First-principles data

Compound	Space group	Case	Theory	Remark	Result	experiment
AlGa₂N₃	P3m1, no. 156	-	PBEsol	-	G_VRH 110.2 GPa; E_Hill 277.8 GPa; elastic constant C11 375.6 GPa; elastic constant C12 118.4 GPa; elastic constant C13 85.16 GPa	-
hexagonal close-packed Ag	-	(10-10) biaxial strain, ε = +1.2%	SCC-DFTB (tight binding)	-	near-Fermi-level density of states (DOS, window half-width ≈ 0.2 eV) 0.352 states/eV per atom; mean Fermi speed 11.25 10⁵ m/s; strain energy per atom 1.957 meV/atom; direction-averaged in-plane stress σ_ip (positive for tension) 0.998 GPa	-
AlAs₄Ga₃	Amm2, no. 38	at 2 GPa	PET-OMat-S (machine-learned potential)	-	volume per atom 23.0 Å3/atom	-
SeBr	Aea2	-0.8% biaxial strain in the (010) plane	HSE06@PBE	-	calculated band-gap energy 1.51 eV	-
3R-MoSe2	R3m	-	GW (G0W0 from PBE)	-	calculated E_g^dir 2.002 eV	MoSe2 (P63/mmc): smallest direct gap = 1.42 eV (bulk)
cubic GeS	Fm-3m, no. 225	-	r2SCAN	doubtful: it includes the strain energy of another functional's geometry	formation enthalpy -0.17 eV per atom	GeS (Pnma): formation enthalpy = -69 kJ/mol (298 K)
HfS₄Sn	Cmmm, no. 65	-	PBEsol	-	cell parameter a 8.457 Å; b 8.591 Å; unit-cell parameter c 3.724 Å; crystal density 5.223 g/cm3; mean nearest-neighbour distance 2.501 Å; shortest S nearest-neighbour distance 2.496 Å	-
AgAu₄PdSn₆	P3m1, no. 156	-	PBEsol	-	formation enthalpy -0.24 eV per atom	-